Computed values

Task: estimate the DFT-PBE result for Hf2ZrTiO8 [P-42m, No. 111].
Answer: static k value 32.2